DFT results

We ran WC on AgSbHF5 [I4mm] (remark: doubtful: it includes the strain energy of another functional's geometry) and found that its AgSbF6–AgSbH6 mixing energy (Fm-3m endmembers as reference) is -52.67 meV/atom.
We ran GGA-PBEsol on AgSbH5F [I4mm] (remark: doubtful: the cell and its end members may not have kept one structure) and found that its AgSbF6–AgSbH6 mixing energy (Fm-3m endmembers as reference) is -1.121 meV/atom.